DFT results

| Formula | Functional | Remark | Result |
|---|---|---|---|
| a-Sn0.72Ge0.19In0.09O1.96 | r2SCAN with HSE06's shift | a learned potential made the glass | refractive index at 633 nm 2.033 |
| a-Te0.77Si0.23 | r2SCAN with HSE06's shift | a learned potential made the glass; this method failed a lab check: Tauc gap, between like materials | calculated Tauc gap 0.998 eV |
| a-Hf0.63Y0.37O1.81 | r2SCAN with HSE06's shift | a learned potential made the glass | calculated Tauc gap 5.449 eV; refractive index at 633 nm 2.054 |
| a-S0.464Te0.296Ge0.14As0.1 | r2SCAN+D3 | a learned potential made the glass | formation energy -0.080 eV/atom |
| amorphous La72Sr28 oxide | r2SCAN+rVV10 | a learned potential made the glass | density 5.69 g/cm³ |
| amorphous silicon lanthanum yttrium oxynitride (La/(Si+La+Y) = 0.35, Y/(Si+La+Y) = 0.13, N/(N+O) = 0.06) | a learned potential | - | density 4.356 g/cm³; number density 69.710 atoms/nm³; mean coordination of the cations 5.500 |
| a-Si0.5Mg0.4Li0.1O1.45 | r2SCAN meta-GGA | a learned potential made the glass | static dielectric constant 7.087 |
| amorphous Ni0.64Al0.2P0.16 alloy | r2SCAN meta-GGA | a learned potential made the glass; not converged | thermopower at 300 K 3.9 μV/K |